Computed values

* Si-site Ti at the coincidence heterointerface of CoSi₂(111) (Si termination) with Si₃N₄(0001) (β phase), most stable site, solute coverage 1 atom per 0.49 nm², 4:1 coincidence cell, 0° rotation, Si₃N₄ strained -1.2% and -1.2%: r2SCAN (remark: an idealized interface, with no sites tried inside the Si3N4) solute-to-nearest-N distance for the Ti solute 1.91 angstrom, solute-to-nearest-Co distance for the Ti solute 2.37 angstrom, solute-to-nearest-Si distance for the Ti solute 2.56 angstrom, Ti solute charge from Bader analysis 1.57 e, Voronoi atomic volume of segregated Ti 14.4 Å^3
* Zn/Hf co-substituted wurtzite AlN with cation-site fractions of 16.7% Zn and 16.7% Hf, (0001) film, biaxial strain ε = -3%, one quasi-random cation arrangement in an Al₃₂Zn₈Hf₈N₄₈ cell: LDA (remark: the same calculation in r2SCAN+rVV10 missed its lab check) electromechanical coupling factor kt² 6.6 %
* non-crystalline Ga-Zn oxide of metal composition Ga:Zn = 1:1, O atom (neighbours Zn at 1.97 Å (which has 4 O), Ga at 1.99 Å (3 O), Ga at 2.01 Å (4 O), Zn at 2.11 Å (4 O); 4.8 Å from the defect) at an O vacancy holding one H (charge 0; as H on metal; the missing O was bonded to 2 Ga and 1 Zn; nearest metals Ga at 1.8 Å, Zn at 2.0 Å, Ga at 2.9 Å, Zn at 3.0 Å and Zn at 3.1 Å): r2SCAN (remark: a learned potential made the glass; this form is never the stable one in HSE06) s-like net spin within the atom's PAW radius 0.008 electrons, p contribution to the atom's net spin in its projector augmented-wave (PAW) sphere 0.055 electrons
* Zn/Nb co-substituted wurtzite GaN with cation-site fractions of 16.7% Zn and 8.33% Nb, 0 GPa, Ga₃₆Zn₈Nb₄N₄₈ quasirandom supercell, single configuration: r²SCAN+rVV10 Q_Bader(Ga), mean 1.66 e, Q_Bader(Zn), mean 1.12 e, Q_Bader(Nb), mean 2.36 e, Q_Bader(N), mean -1.63 e
* bare α-Al2O3(0001), ordered monolayer of the amine C12H27N (R-NH2 → RNH2*, R = dodecyl), 5.11 molecules per nm², 1 per cell: rev-vdW-DF2 number of gauche defects in the chains 0 per cell, average number of bonds between adsorbate and surface, Nb 1 per molecule, N(molecule)–Al(surface) bond length 2.03 angstrom
* H interstitial in an amorphous Ga-Zn mixed oxide (Ga:Zn = 5:1 by moles of metal), mean value from 4 sites, O(hydroxyl) cation environment 1 × Ga + 1 × Zn: HSE06 (remark: a learned potential made the glass; not checked against measurements) lowest single-hop barrier for proton transfer to another O, charge +1 0.66 eV
* Mn in place of one Ta atom 4.6 Å below the Ta(110) surface: rev-vdW-DF2 (remark: this method missed its lab check on pure metals; a lower magnetic state may have been missed) substitutional incorporation energy of an isolated Mn atom, with the displaced Ta placed in solid Ta -3.98 eV
* second transition state in the aqueous cleavage of the Si-O bond of Si(CH(CH3)2)(OH)2-OSiH3 (a cluster model of a low-k film or a silane's monolayer) by water, 3 further explicit waters, in pure water, associative path; at this point: Si-O breaks and H transfer: ωB97M-V/SMD//B3LYP-D4 Si(central)–O(leaving) Wiberg index 0.42, partial charge on the central Si from IAO population analysis 1.76 e, IAO charge on the leaving O -0.95 e
* ferroelectric orthorhombic ZrO₂, point defect C_O, lattice site of multiplicity 4 and Wyckoff letter a, bonded to 3 Zr and 1 O, bond lengths averaging 2.23 Å: DD-RSH-CAM (remark: a further charge may be stable) highest stable charge q 4 e, lower end of the stable charge-state range -2 e
* anatase-phase TiO₂ with 1 Ti replaced by Sc and 1 O replaced by F in a cell of 16 formula units, lowest arrangement found, stress-free, space group Pmm2, the ideal anatase cell's axes a ≤ b, single domain at 0 K and fixed strain: r²SCAN+rVV10 with PBEsol's Born charges and ε∞ (remark: this method missed its lab check) effective dielectric constant along the b axis over a ±1 MV/cm field range 64.3, induced polarisation along the b axis at 1 MV/cm 5.61 μC/cm², Wst (1 MV/cm, E ∥ b) 2.76 J/cm³
* Pca2₁ ZrO₂ with an uncompensated oxygen-vacancy concentration of 6.25% of the O sublattice, Zr₃₂O₆₀ supercell, zero stress: r²SCAN+rVV10 (remark: not checked against measurements) a 5.268 angstrom, unit-cell parameter b 5.065 angstrom, c-axis lattice constant 5.039 angstrom
* GeSi₃ (#115), point defect Pt_Ge, ordered phase of the alloy, optimal growth conditions for incorporation, chemical potentials of -1.38 eV (Pt) and 0 eV (Ge) relative to their elemental references: r²SCAN with HSE06 band edges (remark: not checked against measurements) energy of formation for net charge +2 with the electron chemical potential at the VBM 1.33 eV, energy of formation for net charge +1 with the electron chemical potential at the VBM 1.30 eV, energy of formation for net charge 0 with the electron chemical potential at the VBM 1.55 eV, energy of formation for net charge -1 with the electron chemical potential at the VBM 2.43 eV, defect formation energy at mid-gap 1.55 eV
* InF3(01-12), ligand transfer F* + Hacac → acac* + HF, which hands acac to a top In atom (originally bonded to 6 F), 1.17 nm² cell: transition-state theory on HSE06-D3(BJ)//r²SCAN+rVV10 (remark: r2SCAN+rVV10 missed its lab check on barriers; the barrier may be largely the molecule's release from another site; the products lie above the transition state) lg(k/s⁻¹) at 150 °C, reactant already adsorbed 6.0, lg(k/s⁻¹) at 250 °C, reactant already adsorbed 7.4, lg(k/s⁻¹) at 350 °C, reactant already adsorbed 8.4
* Hf₀.₅Zr₀.₅O₂:Ba (3.12 cat%) in the monoclinic P21/c phase with compensating V_O on 1.56% of sites, epitaxially strained to the (001) plane of the polar phase at -1% biaxial strain, in its own lowest-energy orientation, single Zr₁₆Hf₁₅BaO₆₃ SQS: HSE06 on r²SCAN+rVV10 geometries (remark: not checked against measurements) theoretical VBM–CBM gap (counting any defect levels) 5.40 eV
* product complex of the gas-phase reaction MoO2Br2 + Si(OCH3)(OSiH3)3 → MoO2(OSi(OSiH3)3)Br + CH3Br, singlet; second reactant: a molecular model of a methoxy group; surface modeled: silica: ωB97M-V//ωB97X-D3(BJ) (remark: not checked against measurements) H − H(separated reactants) at 298 K -58.1 kJ mol⁻¹
* C_O in free-standing monolayer SnO: r²SCAN+rVV10 (remark: a further charge may be stable) most stable charge state for EF at midgap -1 e
* Si₄O₅N₂ on (001)-oriented Si, Si atom (bonded to 1 O at 1.64 Å, 2 N at 1.73 to 1.76 Å and 1 Si at 2.52 Å; 1.4 Å from the defect's centre; 5.0 Å into the amorphous Si4O5N2 from the interface) at an O vacancy (charge 0; 4.8 Å into the amorphous Si4O5N2 from the interface) in a stack: HSE06 ΔSCF (remark: atoms' shifts narrowly missed their lab check; one small model of the interface; the frozen core made Si's shifts 12% too large in test molecules; includes this model's interface dipole) ΔEB(Si 2p) referenced to the mean EB inside the Si without the defect 2.64 eV
* zb-Al₀.₈₃Sc₀.₁₇N:O (12.5% of anion sites) with compensating cation vacancies (4.17% of cation sites), 0 GPa, Al₃₈Sc₈N₄₂O₆ quasirandom supercell, single configuration: r²SCAN+rVV10 Q_Bader(Al), mean 2.49 e, Q_Bader(Sc), mean 1.90 e, Q_Bader(N), mean -2.38 e, Q_Bader(O), mean -1.66 e
* β-Si3N4(0001) with 6.0 NH2 and 6.0 NH per nm², reaction N-WF5* + NH3 → N-WF4(NH2)* + HF (co-reactant's ligand exchange; following N-H* + WF6 → N-WF5* + HF; the grafted W is bonded to one N of the surface; one surface proton has also moved), 1.50 nm² cell: transition-state theory on ωB97M-V//r²SCAN+rVV10 (remark: r2SCAN+rVV10 missed its lab check on barriers; the products lie above the transition state) common logarithm of the rate constant in s⁻¹ for the adsorbed reactant to cross the barrier at 300 °C 2.9, common logarithm of the rate constant in s⁻¹ for the adsorbed reactant to cross the barrier at 400 °C 4.0
* amorphous SiO2 with 4.1 OH per nm², C atom (in a molecule with no bond to the surface; bonded to 3 H and N; one of 4 alike) of intact adsorbed SiMe2(NMe2)2, coverage 0.69 per nm²: HSE06 ΔSCF on r²SCAN+rVV10 geometries (remark: its lab check passed, but had no case like this; one small patch, and a learned potential made the glass; the surface is metastable, as it has a lower form) carbon 1s ionisation energy referred to the adsorbate-free surface's vacuum level after calibration against a single measured line 291.44 eV
* bare Ru(0001), reaction [C5H6O2]H* + Hf(OtBu)4 → [C5H6O2]Hf(OtBu)3* + tBuOH (Hf(OtBu)4 = tetrakis(tert-butoxo)hafnium) at a full inhibitor layer of acetylacetone (enol) (bound by Hacac → C5H7O2* + ½ H2; 2.5 per nm²), less one molecule per cell,, 1.57 nm² cell: r²SCAN+rVV10 (remark: not checked against measurements; an unconfirmed saddle) ΔE‡ relative to the separated reactants -0.50 eV, surface reaction barrier starting from the adsorbed state 0.79 eV
* InGaZnO₄ with an amorphous structure, O atom (bonded to 3 In; 3.58 Å from the defect) at interstitial H (charge +1; as a hydroxyl; nearest metals Ga at 2.5 Å, In at 2.6 Å, In at 2.8 Å, Zn at 2.8 Å and Ga at 2.8 Å): LAK on r²SCAN geometries (remark: such values missed their lab check; a learned potential made the glass) ¹⁷O NMR quadrupolar coupling parameter C_Q 4.82 MHz
* SiI₂* → SiI* + I* on Si-terminated C54-TiSi₂(111) (17.6 preadsorbed Si/nm²), A = 1.36 nm²: rev-vdW-DF2 (remark: this method missed its lab check on clean surfaces' barriers; the layer has a lower arrangement that the search missed; the surface itself rearranges; the layer rearranges into a lower form than its reference; the search may have missed a lower arrangement of the layer; the clean surface's value is doubtful) change in transition-state energy from the clean surface, with both energies relative to the gas -0.82 eV
* cubic GaP, point defect Tiᵢ, at the chemical-potential limit giving the lowest formation energy, Δμ(Ti) = -1.6 eV (elemental reference): r²SCAN with HSE06 band edges (remark: a lower state may be missing; the defect may not keep this charge in a larger cell; an unsure finite-size correction; not checked against measurements) energy of formation for net charge +4 with the electron chemical potential at the VBM 1.74 eV